With r2SCAN + SOC, we obtain for electrons as charge carriers in Bi2OS2 in P4/nmm (remark: The undoped crystal's own electrons and holes change the coefficient by 10 μV/K or more up to 10¹⁸ per cm³ at 600 K and up to 10¹⁹ at 900 K, and the second set's often at heavier doping and lower temperature too. Those values hang on the gap, and on giving electrons and holes the same relaxation time. r2SCAN usually makes a gap too narrow. HSE06 gives these bands a gap of 0.64 eV) a highest power factor over relaxation time (300 K) of 14 ×10¹⁰ W/(m K² s), a highest power factor over relaxation time (600 K) of 26 ×10¹⁰ W/(m K² s) and a highest power factor over relaxation time (900 K) of 39 ×10¹⁰ W/(m K² s).